Calculations on a 5-atom Mn cluster on TiN(111), with a full layer of O in the places of the next N (lowest form found, unreacted with the surface) with DFT (PBEsol) (remark: the same calculation in r2SCAN+rVV10 missed its lab check; an idealized termination) yield an average adatom–adatom binding energy per atom of the cluster, isolated-adatom reference (positive = attractive) of -0.21 eV, a binding energy of one atom to the rest of the adsorbed cluster, relative to an isolated adatom (positive if bound) of -0.29 eV, an average binding energy per atom of the supported cluster, free-atom reference (positive = bound) of 2.81 eV and a fragmentation energy into adsorbed clusters of 3 and 2 atoms of 0.01 eV.

With r2SCAN+rVV10, we obtain for Ti_2 on bare CoSi₂(111) terminated by a Si-Co-Si trilayer (best structure from the search, no reaction with the substrate) (remark: this method missed its lab check) an average adatom–adatom binding energy per atom of the cluster, isolated-adatom reference (positive = attractive) of -1.04 eV, a binding energy of one atom to the rest of the adsorbed cluster, relative to an isolated adatom (positive if bound) of -2.08 eV, a ΔE per atom relative to bulk metal of -0.56 eV and an average binding energy per atom of the supported cluster, free-atom reference (positive = bound) of 5.43 eV.

Calculations on an adsorbed zinc cluster of 3 atoms on clean GaAs(110) (best structure from the search, no reaction with the substrate) with DFT (PBEsol) (remark: the same calculation in r2SCAN+rVV10 missed its lab check; may include a change of the surface itself) yield an average adatom–adatom binding energy per atom of the cluster, isolated-adatom reference (positive = attractive) of 0.07 eV, a binding energy of one atom to the rest of the adsorbed cluster, relative to an isolated adatom (positive if bound) of 0.29 eV, a ΔE per atom relative to bulk metal of 0.55 eV and an average binding energy per atom of the supported cluster, free-atom reference (positive = bound) of 1.04 eV.

With HSE06+D3(BJ)//r2SCAN+rVV10, we obtain for a 2-atom cluster of magnesium on an α-cristobalite SiO₂(101) slab terminated with 4.9 single silanols nm⁻² (best structure from the search, no reaction with the substrate) (remark: the same calculation in r2SCAN+rVV10 missed its lab check) an average adatom–adatom binding energy per atom of the cluster, isolated-adatom reference (positive = attractive) of 0.06 eV, a binding energy of one atom to the rest of the adsorbed cluster, relative to an isolated adatom (positive if bound) of 0.12 eV and an average binding energy per atom of the supported cluster, free-atom reference (positive = bound) of 0.37 eV.

Calculations on Pt_4 supported on β-Si₃N₄ (101̄0) with 4.5 NH₂ per nm² and 4.5 NH per nm² (best structure from the search, no reaction with the substrate) with HSE06+D3(BJ)//r2SCAN+rVV10 (remark: the same calculation in r2SCAN+rVV10 missed its lab check; an atom lies within the surface; rests on an intact structure that is metastable against reacting with the surface; the flat form isn't level) yield an average adatom–adatom binding energy per atom of the cluster, isolated-adatom reference (positive = attractive) of 1.08 eV.

Calculations on Re_2/(2×1)-O/Mo(110) (θ_O = 0.5 ML, O at 3-fold hollow sites) (lowest-energy isomer located, incl. any surface reaction) with DFT (PBEsol) (remark: the same calculation in r2SCAN+rVV10 missed its lab check; it reacts with the surface, and a lower structure may well be missing) yield an average adatom–adatom binding energy per atom of the cluster, isolated-adatom reference (positive = attractive) of 1.10 eV, a ΔE per atom relative to bulk metal of 1.99 eV and an average binding energy per atom of the supported cluster, free-atom reference (positive = bound) of 6.80 eV.

With r2SCAN+rVV10, we obtain for an adsorbed palladium cluster of 2 atoms on clean RuAl(110) (best structure from the search, no reaction with the substrate) (remark: this method missed its lab check; the program warned about an electronic state; the slab's magnetism may be an artefact) an average adatom–adatom binding energy per atom of the cluster, isolated-adatom reference (positive = attractive) of 0.04 eV, a binding energy of one atom to the rest of the adsorbed cluster, relative to an isolated adatom (positive if bound) of 0.09 eV and an average binding energy per atom of the supported cluster, free-atom reference (positive = bound) of 4.35 eV.

Calculations on a 4-atom Nb cluster on hydroxylated monoclinic HfO₂(1̄11), with 2.3 terminal OH and 2.3 bridging OH per nm² (best structure from the search, no reaction with the substrate) with r2SCAN+rVV10 (remark: this method missed its lab check; rests on an intact structure that is metastable against reacting with the surface) yield an average adatom–adatom binding energy per atom of the cluster, isolated-adatom reference (positive = attractive) of 1.64 eV, a ΔE per atom relative to bulk metal of 2.33 eV, an average binding energy per atom of the supported cluster, free-atom reference (positive = bound) of 4.43 eV and a fragmentation energy into adsorbed clusters of 2 and 2 atoms of 2.63 eV.

With r2SCAN+rVV10, we obtain for Sb_4 on Ru(0001) with 1 ML of H in fcc hollows (best structure from the search, no reaction with the substrate) (remark: this method missed its lab check; includes the adatoms' reaction with the surface's H) an average adatom–adatom binding energy per atom of the cluster, isolated-adatom reference (positive = attractive) of -0.14 eV and a binding energy of one atom to the rest of the adsorbed cluster, relative to an isolated adatom (positive if bound) of -0.33 eV.